DFT results

GaAlAs2 (P-4m2) doped with sulfur to 6.8×10²⁰ cm⁻³ (3.12% of the arsenic sites), ordered alloy, periodic array of neutral dopants, at the undoped r2SCAN lattice, no spin-orbit coupling / r²SCAN (remark: not checked against measurements) / energy of the Γ valley above the CBM (undoped): 0.074 eV / doping-induced change in the conduction valley offset E_Γ − E_c: -0.027 eV / conduction valley energy at k = 0.94·M (from Γ) relative to the CBM in the undoped host: 0.304 eV / change on doping in the energy of the conduction valley at 0.94 of the way from Γ to M relative to the band edge: 0.031 eV
Ge (Fd-3m) with V on 0.781% of the Ge sites (3.4×10²⁰ cm⁻³), periodic array of neutral dopants, at the undoped r2SCAN lattice, no spin-orbit coupling, conduction band edge taken at L / LAK on r2SCAN geometries (remark: not checked against measurements) / energy of the Γ valley above the CBM (undoped): 0.032 eV / doping-induced change in the conduction valley offset E_Γ − E_c: -0.002 eV / conduction valley offset ΔE_Δ from the band edge at k/k_X = 0.81 in the undoped crystal: 0.300 eV